| Compound | Symmetry | System | Theory | Remark | Result |
|---|---|---|---|---|---|
| Zr3TiN4 | I4/mmm | (100) surface, 9.0 Å film | DFT-r2SCAN | doubtful | density of states within about 0.2 eV of the Fermi level 0.429 states/eV per atom |
| tetragonal LaPdGeP(100) slab | No. 129 | 6.2 Å thick film | DFT-r2SCAN | - | density of states within about 0.2 eV of the Fermi level 0.533 states/eV per atom |
| rhombohedral Fe₆Ga(0001) slab | No. 166 | 11.4 Å thick film | DFT-HSE06 | doubtful: the cells may be in different spin or electronic states, so their differences needn't come from the stated change | density of states within about 0.2 eV of the Fermi level 0.291 states/eV per atom; spin polarisation near the Fermi level -20.76 %; largest spin moment on one atom 3.377 μB |
| NiSn | - | (11-20) surface slab, roughly 14 angstroms thick | DFT (LDA) | - | density of states within about 0.2 eV of the Fermi level 0.561 states/eV per atom |
| MnNiSn | F-43m | (110) surface, 10.2 Å film | DFT (LDA) | - | density of states within about 0.2 eV of the Fermi level 0.548 states/eV per atom; largest spin moment on one atom 4.256 μB |
| double perovskite Y₂CoMnO₆(010) slab | - | 8.3 Å thick film | r2SCAN+rVV10 | - | density of states within about 0.2 eV of the Fermi level 0.248 states/eV per atom; spin polarisation near the Fermi level -48.20 %; largest spin moment on one atom 3.161 μB |
| orthorhombic Mn₃Al₂B₂(100) slab | No. 65 | 5.7 Å thick film | DFT-PBEsol | doubtful | density of states within about 0.2 eV of the Fermi level 0.682 states/eV per atom |
| tetragonal CrNi₂(001) slab | No. 139 | 5.3 Å thick film | DFT-r2SCAN | - | density of states within about 0.2 eV of the Fermi level 1.290 states/eV per atom |
| hexagonal HfRuGa(10-10) slab | No. 189 | 12.1 Å thick film | TASK | - | density of states within about 0.2 eV of the Fermi level 0.483 states/eV per atom |
| NbWMo2 | Immm | - | DFT-PBEsol | - | density of states within about 0.2 eV of the Fermi level 0.451 states/eV per atom; mean Fermi velocity 7.656 10⁵ m/s |
| Cs2TlMnCl6 | Fm-3m | - | DFT-r2SCAN | - | density of states within about 0.2 eV of the Fermi level 0.204 states/eV per atom; spin polarisation near the Fermi level 100 %; shear modulus (Hill average) 9.08 GPa; Young's modulus (Hill average) 24.15 GPa; elastic constant C11 37.39 GPa; elastic constant C12 16.69 GPa |
| Zr2NiP2 | P63/mmc | - | optPBE-vdW | - | density of states within about 0.2 eV of the Fermi level 0.193 states/eV per atom |
| La6GaSb2 | P-62m | (10-10) surface, 14.7 Å film | HISS | - | density of states within about 0.2 eV of the Fermi level 1.069 states/eV per atom |
| LiRuO3 | Pnma | (001) surface, 5.0 Å film | DFT-r2SCAN | - | density of states within about 0.2 eV of the Fermi level 0.622 states/eV per atom |
| orthorhombic WMoIrAg(001) slab | No. 51 | 9.8 Å thick film | DFT-HSE06 | - | density of states within about 0.2 eV of the Fermi level 0.731 states/eV per atom |
| orthorhombic V₃Cr(010) slab | No. 71 | 4.1 Å thick film | TM | - | density of states within about 0.2 eV of the Fermi level 1.570 states/eV per atom |